Relaxed structures from a DFT study of these cases:
- a regular As-As bond with added NH near the interface of Al2O3 on As-terminated GaAs(001)
- a regular As-As bond near the interface of Al2O3 on As-terminated GaAs(001)

They can include metastable forms and reference structures, such as a clean host or a free molecule. Learned potentials proposed many of the starting structures, and made any amorphous part.

A periodic cell (Al56As56Ga48H5NO78, charge -1, net moment 1 μB), relaxed in r2SCAN:
244
Lattice="11.3358 0 0 0 11.3358 0 -0.0883 -0.3394 31.3893" pbc="T T T"
As 9.657 3.429 0.06
As 3.673 3.522 0.27
As 1.123 6.519 0.267
As 7.525 7.223 0.294
As 1.107 0.498 0.419
H 0.068 5.462 0.542
As 10.291 10.045 0.482
As 4.93 10.137 0.72
As 6.62 0.587 0.902
Ga 8.595 5.24 1.397
Ga 11.273 2.475 1.571
Ga 5.44 2.669 1.742
Ga 2.74 5.278 1.685
Ga 0.003 8.133 1.734
Ga 5.946 8.164 1.87
Ga 2.887 11.062 1.878
Ga 8.625 10.907 2.033
As 7.128 3.946 3.021
As 1.371 3.843 3.148
As 4.282 6.734 3.052
As 9.894 6.674 3.098
As 1.504 9.492 3.188
As 9.998 1.142 3.257
As 4.233 1.168 3.315
As 7.199 9.527 3.443
Ga -0.005 5.299 4.54
Ga 5.708 5.322 4.493
Ga 8.497 2.544 4.566
Ga 2.903 8.084 4.591
Ga 0.078 10.964 4.589
Ga 2.784 2.544 4.674
Ga 8.617 8.036 4.698
Ga 5.692 11.027 4.678
As 7.143 1.105 6.042
As 4.3 3.942 6.007
As 9.928 3.919 6.024
As 1.463 6.677 5.999
As 7.1 6.677 6.041
As 10.024 9.537 6.04
As 4.276 9.551 6.03
As 1.443 1.046 6.064
Ga 0.015 2.479 7.434
Ga 5.705 2.513 7.434
Ga 0.097 8.12 7.44
Ga 5.715 8.149 7.435
Ga 8.574 10.975 7.42
Ga 2.89 5.319 7.456
Ga 8.532 5.299 7.468
Ga 2.88 10.973 7.466
As 7.151 9.563 8.849
As 9.972 1.049 8.871
As 4.312 1.073 8.862
As 1.462 3.88 8.861
As 7.124 3.89 8.89
As 4.305 6.75 8.877
As 9.976 6.731 8.857
As 1.489 9.532 8.885
Ga 2.889 2.474 10.29
Ga 8.555 2.466 10.28
Ga 0.056 5.314 10.273
Ga 5.733 5.343 10.288
Ga 8.559 8.139 10.277
Ga 2.912 8.154 10.329
Ga 0.053 10.941 10.272
Ga 5.751 11 10.269
As 1.49 0.991 11.684
As 7.175 1.053 11.725
As 4.305 3.941 11.681
As 9.949 3.912 11.69
As 1.481 6.706 11.713
As 7.172 6.73 11.735
As 9.959 9.544 11.719
As 4.388 9.567 11.714
Ga 0.03 2.433 13.005
Ga 5.786 2.575 13.052
Ga 0.031 8.097 13.108
Ga 2.972 10.966 13.127
Ga 8.549 5.298 13.19
Ga 2.963 5.375 13.172
Ga 5.746 8.113 13.178
Ga 8.568 10.951 13.176
As 4.373 1.189 14.432
As 1.477 3.787 14.383
As 9.946 1.132 14.526
As 1.469 9.515 14.477
As 7.102 3.926 14.639
As 10.027 6.677 14.627
As 4.2 6.944 14.615
As 7.187 9.535 14.675
Ga 0.286 -0.122 15.736
Ga 2.932 2.538 15.911
Ga 0.023 5.004 15.888
Ga 5.533 5.4 15.9
Ga 5.752 11.151 15.876
Ga 8.567 2.51 16.063
Ga 8.697 8.129 16.118
Ga 2.259 8.476 16.584
As 2.068 5.969 17.078
As 10.449 9.65 17.221
As 3.768 10.348 17.169
As 1.926 0.771 17.352
As 3.888 4.309 17.396
As 7.103 1.059 17.511
As 10.171 3.624 17.497
As 7.093 6.713 17.503
H 6.059 2.159 17.691
N 0.761 8.801 17.961
H 0.407 7.853 18.103
H 1.476 5.872 18.49
Al 8.703 5.213 18.603
Al 9.885 9.928 19.508
Al 4.185 10.342 19.519
O 9.703 6.119 19.733
Al 6.323 7.443 19.698
O 10.636 8.399 20.048
O 4.992 8.78 19.984
O 8.242 10.176 20.029
O 5.283 0.356 20.124
O 8.165 4.327 20.147
Al 1.057 9.092 20.066
O 2.507 10.389 20.137
O 2.153 7.484 20.173
O 2.669 2.007 20.293
O -0.042 10.734 20.346
Al 7.17 0.163 20.377
O 5.433 3.292 20.447
O 5.052 6.303 20.413
Al 1.421 0.583 20.473
O 8.187 1.617 20.602
Al 4.384 1.851 20.603
O 0.21 1.988 20.65
O 0.301 4.637 20.662
Al 3.85 7.598 20.653
Al 7.196 3.099 20.846
O 2.795 4.693 20.817
Al 1.496 5.922 20.778
O 7.638 7.77 20.821
Al 1.485 3.284 20.982
Al 9.843 4.768 20.965
Al 9.465 7.427 20.97
Al 4.543 4.753 21.147
Al 9.936 1.674 21.317
Al 7.752 9.217 21.944
O 0.984 9.084 21.986
O 9.64 3.279 22.1
O 9.64 6.062 22.208
O 9.476 8.936 22.205
O 7.152 10.92 22.157
O 1.723 0.637 22.319
O 4.344 1.734 22.369
O 3.675 7.761 22.388
Al 10.874 10.1 22.356
O 10.084 0.39 22.495
O 1.266 6.395 22.499
O 6.959 2.935 22.622
O 1.436 3.465 22.92
O 4.811 4.602 22.859
Al 1.964 7.993 22.918
O 4.13 10.276 22.922
Al 3.361 0.407 23.04
O 6.585 8.518 23.197
Al 4.838 8.802 23.272
Al 5.405 2.613 23.475
Al 8.521 3.071 23.455
Al 1.308 1.821 23.613
Al 1.264 5.1 23.714
Al 7.467 0.231 23.794
Al 9.477 5.946 23.939
O 8.598 1.547 24.246
O 11.153 10.306 24.165
O 5.964 0.96 24.376
O 8.441 4.517 24.401
Al 10.009 0.392 24.541
O 2.71 1.14 24.519
O 8.684 7.402 24.476
O 11.25 1.785 24.628
Al 4.546 5.087 24.601
O 2.709 5.612 24.609
O 1.989 8.514 24.601
O 8.6 10.414 24.585
O 11.05 5.393 24.66
Al 6.652 7.676 24.849
O 4.876 3.344 24.948
O 4.827 8.227 24.936
O 6.235 5.945 25.046
Al 9.054 8.888 25.369
Al 0.714 9.51 25.393
Al 3.393 9.021 25.804
Al 7.455 4.913 25.868
Al 5.559 0.374 26.01
O 4.205 10.598 25.95
Al 2.809 0.552 26.211
O 7.488 8.53 26.27
O 10.674 8.751 26.305
Al 11.251 1.971 26.426
Al 2.683 6.033 26.402
O 1.871 10.332 26.371
O 10.26 0.478 26.511
O 4.116 5.062 26.5
Al 10.778 5.124 26.504
O 8.953 5.642 26.628
Al 4.682 3.401 26.731
O 4.422 1.53 26.833
O 1.656 1.887 26.8
O 6.951 0.07 26.916
O 10.55 3.468 26.951
O 6.516 3.824 26.952
O 1.089 5.61 26.978
O 3.085 7.698 26.961
Al 7.643 8.38 27.993
Al 11.061 8.685 28.145
Al 10.28 0.279 28.298
O 3.704 3.158 28.414
Al 8.797 5.662 28.416
Al 1.697 2.362 28.549
O 7.361 6.714 28.481
Al 6.905 0.138 28.637
O 9.333 8.593 28.612
Al 4.411 1.403 28.745
O 11.152 1.762 28.688
Al 6.781 3.567 28.728
O 10.513 5.507 28.683
O 0.995 7.621 28.703
O 0.177 10.337 28.688
Al 2.924 7.715 28.768
O 8.447 4.019 28.884
Al 1.007 5.738 28.934
O 5.108 -0.228 28.986
O 2.638 0.876 28.979
O 6.203 1.932 28.979
O 8.737 -0.036 29.109
Al 10.501 3.525 29.089
O 1.025 3.882 29.142
O 2.874 5.894 29.053
O 6.995 9.502 29.206
O 4.804 7.762 29.281
O 5.621 4.841 29.361
O 2.943 9.43 29.377
Al 3.869 4.49 29.63
Al 1.753 10.753 29.58
Al 4.791 9.53 29.714
Al 6.058 6.538 29.75
Al 8.684 9.673 30.012
H 6.909 0.432 30.836

A periodic cell (Al56As56Ga48H5NO78, charge +1, net moment 1 μB), relaxed in r2SCAN:
244
Lattice="11.3358 0 0 0 11.3358 0 -0.0883 -0.3394 31.3893" pbc="T T T"
As 10.146 3.991 0.205
As 3.617 3.533 0.276
As 1.244 6.625 0.284
As 7.518 7.323 0.324
As 0.871 0.389 0.393
H 11.253 5.134 0.364
As 10.322 10.011 0.559
As 4.848 10.14 0.74
As 6.555 0.569 0.926
Ga 8.513 5.403 1.57
Ga 11.305 2.469 1.735
Ga 2.737 5.294 1.715
Ga 5.364 2.668 1.752
Ga 0.074 8.069 1.827
Ga 5.895 8.192 1.91
Ga 2.772 11.016 1.908
Ga 8.58 10.922 2.088
As 7.077 3.945 3.023
As 4.265 6.743 3.086
As 1.391 3.869 3.218
As 9.892 6.713 3.189
As 4.152 1.161 3.306
As 9.938 1.163 3.298
As 1.468 9.486 3.275
As 7.168 9.536 3.478
Ga 5.688 5.341 4.534
Ga 8.45 2.584 4.618
Ga 11.316 5.296 4.616
Ga 2.785 2.551 4.737
Ga 2.904 8.081 4.655
Ga 0.046 10.987 4.652
Ga 5.646 11.046 4.693
Ga 8.59 8.077 4.772
As 4.297 3.955 6.039
As 1.448 6.685 6.037
As 1.423 1.063 6.098
As 7.099 1.121 6.054
As 9.9 3.926 6.063
As 7.083 6.684 6.071
As 4.262 9.565 6.06
As 9.997 9.567 6.088
Ga -0.007 2.486 7.481
Ga 5.687 2.527 7.48
Ga 2.875 5.324 7.497
Ga 8.51 5.313 7.515
Ga 0.078 8.134 7.482
Ga 5.697 8.158 7.473
Ga 2.859 10.981 7.504
Ga 8.538 11 7.46
As 4.293 1.081 8.882
As 9.947 1.06 8.897
As 1.445 3.887 8.883
As 7.109 3.898 8.918
As 9.959 6.742 8.879
As 4.289 6.757 8.899
As 1.474 9.54 8.909
As 7.129 9.573 8.87
Ga 2.872 2.481 10.319
Ga 8.538 2.477 10.315
Ga 0.041 5.323 10.301
Ga 5.716 5.351 10.317
Ga 8.54 8.149 10.304
Ga 0.033 10.948 10.297
Ga 5.731 11.008 10.297
Ga 2.898 8.159 10.359
As 1.474 0.996 11.695
As 7.159 1.057 11.74
As 4.291 3.946 11.695
As 9.937 3.919 11.706
As 1.469 6.71 11.727
As 9.944 9.549 11.73
As 4.374 9.572 11.729
As 7.157 6.735 11.75
Ga 0.018 2.438 13.02
Ga 5.772 2.58 13.069
Ga 0.017 8.101 13.121
Ga 2.959 10.971 13.143
Ga 8.536 5.303 13.21
Ga 2.95 5.378 13.19
Ga 5.735 8.119 13.196
Ga 8.555 10.954 13.191
As 4.362 1.192 14.441
As 1.472 3.784 14.389
As 9.936 1.133 14.53
As 1.458 9.518 14.477
As 7.09 3.926 14.648
As 10.021 6.676 14.632
As 4.188 6.948 14.623
As 7.18 9.536 14.68
Ga 0.278 -0.119 15.738
Ga 2.924 2.538 15.925
Ga 0.017 4.999 15.892
Ga 5.523 5.402 15.907
Ga 5.744 11.148 15.878
Ga 8.559 2.506 16.069
Ga 8.692 8.128 16.118
Ga 2.259 8.465 16.572
As 2.059 5.963 17.079
As 10.449 9.644 17.21
As 3.762 10.338 17.154
As 1.919 0.762 17.355
As 3.881 4.31 17.402
As 7.101 1.047 17.511
As 10.175 3.609 17.493
As 7.094 6.708 17.488
H 6.058 2.146 17.706
N 0.762 8.795 17.946
H 0.405 7.848 18.091
H 1.46 5.871 18.491
Al 8.707 5.206 18.578
Al 9.897 9.917 19.495
Al 4.199 10.325 19.497
O 9.713 6.114 19.702
Al 6.34 7.431 19.685
O 10.654 8.392 20.04
O 5.01 8.768 19.971
Al 1.077 9.082 20.046
O 8.256 10.158 20.034
O 5.293 0.337 20.109
O 8.176 4.32 20.125
O 2.521 10.378 20.119
O 2.176 7.483 20.154
O 2.688 2 20.269
O -0.035 10.725 20.344
Al 7.181 0.153 20.35
Al 1.439 0.574 20.436
O 5.447 3.276 20.427
O 5.075 6.288 20.404
O 8.205 1.603 20.581
Al 4.4 1.834 20.581
O 0.23 1.978 20.627
O 0.316 4.63 20.632
Al 3.872 7.582 20.635
Al 1.51 5.918 20.737
Al 7.21 3.086 20.814
O 2.81 4.689 20.793
O 7.653 7.757 20.809
Al 1.504 3.279 20.937
Al 9.858 4.756 20.925
Al 9.477 7.416 20.944
Al 4.558 4.735 21.122
Al 9.954 1.664 21.286
Al 7.773 9.216 21.913
O 1.008 9.078 21.969
O 9.66 3.27 22.073
O 7.158 10.914 22.141
O 9.654 6.048 22.174
O 9.493 8.925 22.2
O 1.745 0.62 22.289
Al 10.896 10.091 22.316
O 4.364 1.712 22.351
O 3.703 7.741 22.374
O 10.101 0.388 22.481
O 1.285 6.39 22.465
O 6.974 2.922 22.595
O 4.818 4.558 22.843
O 1.46 3.455 22.882
Al 1.991 7.984 22.888
Al 3.378 0.392 23.018
O 4.126 10.249 22.967
O 6.615 8.51 23.192
Al 4.867 8.78 23.257
Al 5.415 2.619 23.442
Al 8.534 3.06 23.417
Al 1.33 1.813 23.558
Al 1.288 5.086 23.658
Al 7.475 0.227 23.77
Al 9.484 5.932 23.891
O 11.171 10.302 24.138
O 8.612 1.544 24.226
O 5.979 0.948 24.375
O 8.461 4.5 24.382
Al 10.024 0.387 24.471
O 2.719 1.139 24.498
O 8.699 7.374 24.477
O -0.062 1.787 24.583
Al 4.562 5.065 24.578
O 11.064 5.369 24.615
O 2.725 5.59 24.579
O 2.011 8.486 24.585
O 8.615 10.415 24.574
Al 6.676 7.66 24.837
O 4.925 3.333 24.946
O 4.853 8.204 24.929
O 6.246 5.927 25.037
Al 9.072 8.882 25.331
Al 0.738 9.496 25.35
Al 7.466 4.889 25.837
Al 3.419 8.998 25.775
Al 5.581 0.355 26
O 4.22 10.58 25.957
Al 2.826 0.523 26.171
O 7.524 8.511 26.275
O 10.695 8.74 26.274
Al -0.044 1.964 26.35
Al 10.793 5.11 26.419
Al 2.69 6.028 26.352
O 1.879 10.314 26.356
O 10.285 0.505 26.499
O 4.107 5.036 26.494
O 8.97 5.589 26.627
Al 4.698 3.384 26.718
O 4.434 1.51 26.839
O 1.668 1.836 26.825
O 6.961 0.052 26.934
O 1.087 5.615 26.943
O 3.101 7.681 26.949
O 10.61 3.458 26.95
O 6.535 3.828 26.969
Al 7.692 8.379 27.996
Al 11.097 8.683 28.086
Al 10.306 0.311 28.266
O 3.735 3.139 28.426
Al 8.816 5.618 28.405
O 7.415 6.71 28.515
Al 6.92 0.115 28.648
Al 1.71 2.345 28.559
O 9.39 8.6 28.614
Al 4.426 1.383 28.741
Al 6.799 3.549 28.728
O 10.525 5.487 28.707
O 1.005 7.607 28.683
O 0.178 10.339 28.661
O 11.151 1.774 28.761
Al 2.93 7.697 28.75
O 8.493 3.958 28.914
Al 1.022 5.728 28.865
O 5.12 -0.253 29.001
O 6.223 1.914 29.006
Al 10.538 3.536 28.952
O 8.784 0.014 29.129
O 2.64 0.879 29.073
O 1.051 3.887 29.109
O 2.881 5.885 29.061
O 7.093 9.518 29.232
O 4.824 7.771 29.285
O 5.652 4.84 29.404
O 2.923 9.417 29.372
Al 3.884 4.482 29.623
Al 1.733 10.733 29.553
Al 6.084 6.552 29.749
Al 4.739 9.528 29.733
Al 8.79 9.718 29.956
H 6.848 0.377 30.856

A periodic cell (Al56As56Ga48H5NO78), relaxed in r2SCAN:
244
Lattice="11.3358 0 0 0 11.3358 0 -0.0883 -0.3394 31.3893" pbc="T T T"
As 9.631 3.475 0.059
As 3.636 3.528 0.281
As 1.129 6.538 0.274
As 7.549 7.323 0.307
As 0.878 0.414 0.382
H 0.065 5.484 0.532
As 10.334 10.033 0.561
As 4.866 10.165 0.741
As 6.577 0.6 0.917
Ga 8.594 5.301 1.403
Ga 11.177 2.539 1.632
Ga 2.72 5.289 1.697
Ga 5.396 2.692 1.754
Ga 0.053 8.087 1.814
Ga 5.914 8.198 1.883
Ga 2.77 11.039 1.886
Ga 8.591 10.96 2.084
As 7.089 3.993 3.001
As 9.858 6.699 3.122
As 4.254 6.76 3.05
As 1.333 3.872 3.16
As 1.46 9.505 3.249
As 4.141 1.185 3.283
As 9.954 1.181 3.299
As 7.162 9.559 3.456
Ga 5.672 5.351 4.497
Ga 8.432 2.6 4.576
Ga 11.291 5.322 4.563
Ga 2.89 8.1 4.617
Ga 0.027 10.994 4.634
Ga 2.735 2.569 4.684
Ga 8.572 8.066 4.718
Ga 5.625 11.065 4.663
As 7.072 1.148 6.024
As 4.251 3.977 5.995
As 9.873 3.955 6.03
As 1.416 6.715 5.998
As 7.051 6.708 6.043
As 4.235 9.591 6.036
As 1.396 1.082 6.077
As 9.966 9.568 6.053
Ga 11.293 2.513 7.441
Ga 5.648 2.556 7.433
Ga 2.837 5.355 7.445
Ga 0.046 8.153 7.45
Ga 5.672 8.189 7.437
Ga 8.509 11.019 7.411
Ga 8.477 5.336 7.479
Ga 2.831 11.009 7.478
As 1.403 3.931 8.839
As 7.1 9.607 8.838
As 4.26 1.121 8.856
As 9.9 1.089 8.859
As 7.062 3.931 8.888
As 4.247 6.79 8.856
As 9.921 6.767 8.856
As 1.427 9.573 8.881
Ga 2.83 2.541 10.266
Ga 8.488 2.502 10.28
Ga -0.014 5.336 10.273
Ga 5.668 5.396 10.276
Ga 2.853 8.187 10.31
Ga 8.509 8.189 10.271
Ga -0.018 10.986 10.266
Ga 5.706 11.05 10.257
As 1.417 1.082 11.629
As 7.11 1.1 11.726
As 9.877 3.939 11.689
As 4.247 3.998 11.673
As 1.409 6.747 11.688
As 7.109 6.776 11.712
As 4.308 9.629 11.666
As 9.893 9.592 11.712
Ga 11.283 2.45 13.015
Ga 2.886 11.06 13.045
Ga 5.719 2.628 13.055
Ga 2.82 5.368 13.142
Ga -0.022 8.143 13.095
Ga 5.723 8.236 13.106
Ga 8.486 5.344 13.181
Ga 8.505 10.999 13.185
As 4.291 1.245 14.403
As 1.382 3.812 14.408
As 1.439 9.616 14.362
As 9.931 1.108 14.546
As 4.284 6.861 14.517
As 7.055 3.946 14.646
As 9.913 6.756 14.595
As 7.069 9.606 14.649
Ga 11.172 5.032 15.832
Ga 5.688 -0.078 15.881
Ga 2.829 2.507 15.926
Ga 2.935 8.407 15.858
Ga 0.139 11.045 15.853
Ga 8.539 2.491 16.047
Ga 5.519 5.371 16.014
Ga 8.578 8.246 16.105
As 3.758 10.393 17.115
As 10.466 9.31 17.16
As 1.87 5.698 17.269
As 1.856 0.702 17.355
As 3.851 4.217 17.437
N 2.354 7.449 17.406
As 7.128 1.044 17.511
As 10.127 3.609 17.474
As 7.083 6.71 17.504
H 1.474 7.912 17.668
H 6.101 2.147 17.777
Al 8.708 5.211 18.6
H 1.343 5.514 18.714
Al 10.045 9.825 19.408
Al 4.229 10.265 19.469
O 9.73 6.098 19.726
Al 6.367 7.396 19.715
O 5.035 8.725 19.987
O 8.42 10.145 20.041
O 5.326 0.283 20.085
O 8.18 4.312 20.148
O 10.868 8.313 20.077
O 2.563 10.301 20.162
Al 7.269 0.102 20.302
O 2.714 1.963 20.287
O 2.186 7.475 20.272
Al 1.468 0.55 20.44
O 5.464 3.236 20.438
O 5.1 6.249 20.438
Al 1.172 9.056 20.413
O 0.055 10.644 20.415
O 8.235 1.585 20.576
Al 4.435 1.778 20.583
O 0.245 1.939 20.632
O 0.316 4.586 20.698
Al 3.903 7.545 20.676
Al 7.229 3.055 20.827
O 2.817 4.657 20.825
Al 1.506 5.884 20.771
O 7.713 7.751 20.799
Al 1.519 3.241 20.981
Al 9.858 4.739 20.959
Al 9.565 7.405 20.958
Al 4.57 4.691 21.14
Al 9.968 1.64 21.305
Al 7.836 9.192 21.916
O 9.666 3.244 22.09
O 7.208 10.883 22.115
O 9.685 6.035 22.204
O 9.56 8.891 22.2
O 1.059 9.062 22.195
O 1.764 0.596 22.305
O 4.391 1.675 22.354
O 3.748 7.699 22.426
Al 10.909 10.097 22.406
O 10.124 0.38 22.514
O 1.297 6.345 22.512
O 6.993 2.89 22.606
O 1.478 3.413 22.919
O 4.836 4.522 22.858
Al 3.399 0.366 23.035
Al 2.053 7.885 23.015
O 4.15 10.224 22.964
O 6.657 8.493 23.192
Al 4.912 8.771 23.277
Al 8.547 3.04 23.441
Al 5.431 2.591 23.452
Al 1.337 1.77 23.597
Al 1.295 5.04 23.707
Al 7.5 0.201 23.757
Al 9.513 5.912 23.929
O 8.619 1.524 24.25
O 11.184 10.31 24.212
O 5.999 0.914 24.371
O 8.474 4.484 24.395
O 2.739 1.104 24.515
O 8.727 7.369 24.485
Al 10.03 0.387 24.557
O -0.048 1.776 24.629
Al 4.586 5.042 24.595
O 2.746 5.589 24.593
O 8.633 10.393 24.577
O 11.084 5.347 24.661
O 2.046 8.452 24.679
Al 6.716 7.643 24.847
O 4.9 8.205 24.949
O 4.934 3.303 24.955
O 6.271 5.911 25.041
Al 9.099 8.869 25.357
Al 0.767 9.489 25.408
Al 3.467 8.983 25.819
Al 7.485 4.873 25.86
Al 5.606 0.346 26.01
O 4.247 10.57 25.97
Al 2.85 0.521 26.202
O 7.548 8.507 26.283
O 10.713 8.724 26.306
Al -0.031 1.964 26.41
Al 2.72 6.017 26.383
O 1.905 10.318 26.402
O 10.287 0.495 26.523
O 4.135 5.021 26.494
Al 10.813 5.102 26.493
O 8.983 5.604 26.624
Al 4.716 3.368 26.733
O 4.453 1.498 26.847
O 1.698 1.848 26.831
O 6.987 0.05 26.942
O 10.607 3.45 26.98
O 6.54 3.811 26.974
O 1.126 5.597 26.973
O 3.155 7.664 26.98
Al 7.697 8.384 28.007
Al 11.104 8.666 28.123
Al 10.319 0.295 28.295
O 3.75 3.137 28.431
Al 8.828 5.642 28.404
O 7.409 6.716 28.499
Al 1.722 2.346 28.575
O 9.393 8.584 28.636
Al 6.936 0.121 28.659
O 11.196 1.754 28.738
Al 6.804 3.555 28.747
O 10.543 5.498 28.684
O 1.033 7.606 28.694
O 0.189 10.323 28.675
Al 4.439 1.381 28.755
Al 2.954 7.693 28.773
O 8.474 4.006 28.888
Al 1.04 5.725 28.912
O 5.134 -0.254 28.998
O 6.229 1.915 29.005
O 8.793 -0.01 29.133
O 2.658 0.873 29.074
Al 10.539 3.522 29.081
O 2.904 5.883 29.082
O 1.061 3.88 29.154
O 7.09 9.517 29.239
O 4.835 7.772 29.303
O 5.657 4.845 29.409
O 2.941 9.414 29.387
Al 3.898 4.477 29.638
Al 1.747 10.729 29.566
Al 4.761 9.532 29.744
Al 6.099 6.554 29.754
Al 8.783 9.702 29.983
H 6.867 0.422 30.85

A periodic cell (Al56As56Ga48H5NO78, charge -2), relaxed in r2SCAN:
244
Lattice="11.3358 0 0 0 11.3358 0 -0.0883 -0.3394 31.3893" pbc="T T T"
As 9.57 3.459 0.23
As 3.636 3.575 0.279
As 1.163 6.593 0.31
As 7.515 7.322 0.336
As 0.858 0.416 0.401
H 0.092 5.536 0.523
As 10.303 10.038 0.563
As 4.838 10.164 0.737
As 6.547 0.606 0.929
Ga 8.54 5.333 1.501
Ga 11.173 2.524 1.741
Ga 2.715 5.304 1.732
Ga 5.366 2.706 1.774
Ga 0.035 8.095 1.855
Ga 5.879 8.199 1.904
Ga 2.744 11.035 1.912
Ga 8.56 10.959 2.096
As 7.048 3.987 3.064
As 4.233 6.764 3.1
As 1.331 3.882 3.206
As 9.838 6.716 3.178
As 4.117 1.186 3.307
As 1.431 9.511 3.296
As 9.918 1.156 3.356
As 7.131 9.56 3.475
Ga 8.4 2.59 4.639
Ga 5.636 5.35 4.563
Ga 11.268 5.318 4.618
Ga 2.714 2.557 4.734
Ga 2.859 8.095 4.672
Ga -0.008 10.984 4.7
Ga 5.598 11.06 4.703
Ga 8.533 8.078 4.769
As 1.365 1.079 6.126
As 7.037 1.136 6.079
As 9.849 3.947 6.078
As 4.217 3.968 6.051
As 1.389 6.704 6.055
As 7.021 6.708 6.093
As 4.211 9.585 6.081
As 9.922 9.569 6.114
Ga 5.609 2.541 7.5
Ga 11.263 2.504 7.514
Ga 2.803 5.335 7.525
Ga 8.45 5.334 7.535
Ga 0.003 8.146 7.505
Ga 5.638 8.179 7.509
Ga 2.797 10.996 7.534
Ga 8.467 11.016 7.501
As 4.214 1.103 8.911
As 9.875 1.083 8.934
As 1.369 3.908 8.919
As 7.031 3.922 8.927
As 4.213 6.777 8.922
As 9.885 6.768 8.907
As 1.392 9.557 8.923
As 7.054 9.595 8.918
Ga 11.293 5.349 10.34
Ga 5.644 5.372 10.348
Ga 5.631 11.026 10.347
Ga 11.299 10.959 10.348
Ga 2.784 2.49 10.37
Ga 8.451 2.513 10.353
Ga 2.795 8.166 10.383
Ga 8.482 8.182 10.364
As 1.366 1.037 11.747
As 4.204 3.978 11.724
As 9.84 3.978 11.734
As 7.07 1.079 11.754
As 1.376 6.731 11.778
As 7.061 6.773 11.782
As 4.209 9.608 11.754
As 9.88 9.577 11.794
Ga 11.153 2.418 13.079
Ga 5.686 2.6 13.09
Ga 11.292 8.131 13.226
Ga 5.596 8.172 13.188
Ga 2.786 10.976 13.242
Ga 2.833 5.367 13.251
Ga 8.462 5.368 13.273
Ga 8.517 11.06 13.253
As 4.285 1.183 14.449
As 1.359 3.756 14.412
As 10.011 1.007 14.635
As 1.427 9.438 14.637
As 7.05 9.549 14.585
As 7.042 3.917 14.657
As 9.942 6.736 14.739
As 4.153 6.901 14.673
Ga 5.761 -0.141 15.862
Ga 2.815 2.466 15.931
Ga 8.562 2.435 15.977
Ga -0.029 5.009 15.956
Ga 5.48 5.328 15.951
Ga 8.536 8.273 16.148
Ga 2.545 8.298 16.587
Ga 0.438 10.342 16.68
As 9.433 10.342 17.085
As 2.066 5.863 17.16
As 3.903 10.297 17.17
As 3.855 4.169 17.418
As 2.017 0.677 17.482
As 7.039 1.147 17.51
As 10.113 3.567 17.479
As 7.053 6.681 17.474
H 5.904 2.207 17.628
H 0.414 8.197 17.851
N 1.146 8.902 17.954
Al 8.703 5.195 18.545
H 1.456 5.799 18.575
Al 9.935 9.881 19.343
Al 4.298 10.296 19.501
O 9.763 6.083 19.64
Al 6.402 7.393 19.677
O 10.72 8.372 19.902
Al 1.19 9.055 19.915
O 5.109 8.747 20.007
O 5.356 0.321 20.127
O 8.198 4.331 20.128
O 2.286 7.448 20.148
O 8.326 10.126 20.125
O 2.644 10.351 20.145
Al 7.239 0.142 20.332
Al 1.523 0.548 20.331
O 2.759 2.009 20.278
O 0.032 10.693 20.267
O 5.503 3.264 20.433
O 5.142 6.257 20.416
O 8.257 1.596 20.569
Al 4.464 1.82 20.567
O 0.298 1.955 20.599
O 0.374 4.608 20.61
Al 3.956 7.563 20.638
Al 1.581 5.896 20.667
Al 7.262 3.074 20.805
O 2.87 4.661 20.782
O 7.727 7.718 20.775
Al 1.562 3.26 20.909
Al 9.911 4.738 20.867
Al 9.557 7.409 20.857
Al 4.609 4.713 21.119
Al 10.013 1.64 21.231
Al 7.864 9.225 21.833
O 1.075 9.039 21.884
O 9.719 3.25 22.036
O 9.717 6.038 22.108
O 9.579 8.87 22.142
O 7.185 10.908 22.142
O 1.819 0.586 22.236
Al 10.967 10.05 22.183
O 4.431 1.7 22.345
O 10.146 0.336 22.4
O 1.366 6.369 22.409
O 3.781 7.729 22.373
O 7.027 2.932 22.594
O 4.859 4.549 22.849
Al 2.051 7.97 22.822
O 1.516 3.436 22.858
Al 3.438 0.372 22.984
O 4.194 10.236 23.022
O 6.694 8.492 23.158
Al 4.951 8.764 23.236
Al 5.463 2.627 23.438
Al 8.602 3.055 23.39
Al 1.4 1.779 23.484
Al 1.352 5.079 23.598
Al 7.501 0.217 23.755
Al 9.544 5.942 23.817
O 11.198 10.226 24.05
O 8.675 1.518 24.163
Al 10.072 0.327 24.324
O 6.026 0.958 24.383
O 8.545 4.502 24.364
O 2.77 1.127 24.468
O -0.001 1.668 24.47
O 11.134 5.417 24.529
O 8.758 7.36 24.453
O 2.064 8.467 24.53
O 8.656 10.4 24.534
Al 4.612 5.067 24.583
O 2.755 5.566 24.577
Al 6.753 7.647 24.805
O 4.972 3.333 24.95
O 4.924 8.187 24.913
O 6.324 5.914 25.032
Al 9.135 8.877 25.294
Al 0.779 9.472 25.282
Al 3.465 8.979 25.723
Al 7.558 4.888 25.837
Al 5.596 0.353 25.992
O 4.249 10.563 25.959
Al 2.845 0.51 26.144
Al -0.022 1.925 26.213
O 7.592 8.505 26.249
O 10.745 8.744 26.242
Al 10.85 5.053 26.291
Al 2.7 6.008 26.35
O 1.899 10.3 26.298
O 10.326 0.489 26.488
O 4.148 5.053 26.483
O 9.073 5.597 26.641
Al 4.751 3.397 26.722
O 10.659 3.42 26.66
O 4.44 1.505 26.82
O 1.655 1.789 26.819
O 6.972 0.043 26.926
O 3.113 7.677 26.912
O 6.591 3.844 26.964
O 1.081 5.605 26.955
Al 7.745 8.39 27.974
Al 11.137 8.734 28.051
Al 10.311 0.375 28.25
O 3.841 3.174 28.402
Al 8.887 5.604 28.416
O 7.48 6.723 28.507
Al 6.93 0.136 28.639
Al 1.578 2.314 28.55
O 9.435 8.639 28.591
Al 4.425 1.412 28.723
Al 6.819 3.566 28.739
O 1.016 7.624 28.654
Al 2.937 7.712 28.713
O 0.2 10.391 28.651
O 11.105 1.849 28.818
O 8.493 3.983 28.936
O 10.543 5.442 28.921
Al 1.022 5.728 28.875
O 5.122 -0.233 28.999
O 6.24 1.921 28.983
O 2.89 5.901 29.035
O 8.793 0.039 29.105
O 2.627 0.922 29.082
O 1.086 3.883 29.201
O 7.123 9.527 29.208
O 4.841 7.793 29.259
Al 10.544 3.574 29.426
O 5.676 4.876 29.395
O 2.925 9.431 29.356
Al 3.908 4.503 29.605
Al 1.742 10.758 29.572
Al 6.125 6.581 29.728
Al 4.738 9.545 29.726
Al 8.818 9.752 29.929
H 6.844 0.422 30.863
